Calculated properties

1. Al4Co3Ru(1 1 0) surface (#123), 6.1 Å film: SevenNet-0 (machine-learned potential) surface energy per unit area 2.2 J m-2